r2SCAN+rVV10 gives polar orthorhombic (Pca21) ZrO2 (ε_biax = +2%, (001) film, monodomain, axes: 1 long, 3 along P (P = 0 in fluorite)) (remark: not checked against measurements) a 33 component of the piezoelectric stress tensor e of -2.28 C/m2, a 31 component of the piezoelectric stress tensor e of -2.99 C/m2, a 32 component of the piezoelectric stress tensor e of -2.20 C/m2, a 15 component of the piezoelectric stress tensor e of -0.54 C/m2 and a 24 component of the piezoelectric stress tensor e of 0.58 C/m2.

r2SCAN+rVV10 gives (2,4-dimethylpentadienyl)(ethylcyclopentadienyl)ruthenium adsorbed on a full inhibitor layer of butanethiol (bound by BuSH → C4H9S* + ½ H2; 5.6 per nm²) on TiN(100) (clean surface) (cell footprint 1.78 nm²) (remark: not checked against measurements; the reference layer relaxed to a lower form) an energy change on adsorption of the intact molecule (negative if bound) of -0.46 eV.

HSE06 ΔSCF on r2SCAN+rVV10 geometries predicts that an O atom (in OH; bonded to H, and to Si of the surface) of reacted acetylacetone (enol) (split into C5H7O (on Si) and OH (on Si)) on clean (100) surface of silicon with p(2×2) ordering of buckled dimers (adsorbed at an areal density of 0.85/nm²) (remark: not checked against measurements; other products may be lower) has a core-level O 1s binding-energy shift (relative to O bonded to H and C in gaseous Hacac) of -1.63 eV.

harmonic transition-state theory on rev-vdW-DF2 gives Al–F bond scission of AlF* to Al* + F* over Mo(110) (remark: this method missed its lab check on barriers) a log10 k_fwd (s⁻¹) at 200 °C of 0.5, a log10 k_fwd (s⁻¹) at 300 °C of 2.6, a log10 k_fwd (s⁻¹) at 400 °C of 4.1, a log10 of the reverse rate coefficient in s⁻¹ per surface site at 300 °C, for unit coverages of the reacting species of 9.0 and a base-10 logarithm of the reactive sticking coefficient at 300 °C of 0.0.

HSE06 ΔSCF on r2SCAN geometries gives antimony on the hafnium site in hafnon (hafnium(IV) silicate) (charge +1, atom: Hf with 8 O at 2.10 to 2.31 Å, 3.6 Å from the defect) (remark: such values missed their lab check, which had only other elements; the frozen core may make Hf's shifts 10 to 20% too large) a Hf 4f core-level binding energy shift from the defect-free crystal of 0.28 eV.

r2SCAN gives B at the symmetric Σ11 (113)[1-10] tilt GB in face-centered cubic Rh (interstitial, 8.35 solute atoms/nm²) a minimum B-Rh internuclear distance of 2.09 angstrom, a boron solute charge by Bader partitioning of 0.28 e and a change in grain boundary normal expansion with respect to the clean boundary of 0.36 angstrom.

LAK ΔSCF on r2SCAN geometries predicts that an O atom (neighbours Ga at 1.85 Å (which has 4 O), Ga at 1.87 Å (4 O), Zn at 1.96 Å (4 O)) in low-density a-InGaZnO4 (ρ = 5.53 g/cm³) (sample 4, generated by quenching, no defect introduced) (remark: not checked against measurements; a learned potential made the glass) has an EB(O 1s) − ⟨EB(O 1s, defect-free film)⟩ of 0.65 eV.

HSE06 on r2SCAN geometries gives an O atom (bonded to 3 In and 2 Zn; to 3 In and 1 Zn without the defect; 2.72 Å from the defect) at interstitial H (charge -1; as H on metal; nearest metals In at 1.8 Å, Ga at 2.4 Å, Zn at 2.6 Å, Zn at 2.7 Å and Ga at 3.3 Å) in amorphous In-Ga-Zn-O (In:Ga:Zn = 1:1:4) (remark: such values missed their lab check; a learned potential made the glass; usually not the lowest form at this charge) an electric quadrupole coupling constant C_Q of the O-17 nucleus of 1.78 MHz.